Crystal; Symmetry; Case; Method; Result
rhombohedral InGeTe3; No. 148; light: 638, lifetime: 1, gap: HSE06, bands: semilocal; a photovoltaic cell's simulation (drift-diffusion, with HSE06's gap and AMSET on r2SCAN's bands); "optical-to-electrical conversion efficiency under 638 nm laser irradiation 24.64 %; Voc (638 nm laser) 0.63 V; short-circuit responsivity under a 638 nm laser 507 mA/W; fill factor under 638 nm laser illumination 77 %"
rhombohedral PbCaTe2; No. 166; light: 638, lifetime: 1, gap: HSE06, bands: semilocal; a photovoltaic cell's simulation (drift-diffusion, with HSE06's gap and AMSET on r2SCAN's bands); "optical-to-electrical conversion efficiency under 638 nm laser irradiation 32.43 %; Voc (638 nm laser) 0.83 V; short-circuit responsivity under a 638 nm laser 486 mA/W; fill factor under 638 nm laser illumination 81 %"
Cd4TeSe3; P-43m; -; a photovoltaic cell's simulation (drift-diffusion, with HSE06's gap and AMSET on r2SCAN's bands); "optical-to-electrical conversion efficiency under 638 nm laser irradiation 34.1 %; fill factor under 638 nm laser illumination 80 %; short-circuit responsivity under a 638 nm laser 506 mA/W; Voc (638 nm laser) 0.85 V"
tetragonal Al2CuAsSe2; No. 119; -; a photovoltaic cell's simulation (drift-diffusion, with HSE06's gap and AMSET on r2SCAN's bands); "optical-to-electrical conversion efficiency under 638 nm laser irradiation 46.3 %; fill factor under 638 nm laser illumination 73 %; short-circuit responsivity under a 638 nm laser 483 mA/W; Voc (638 nm laser) 1.31 V"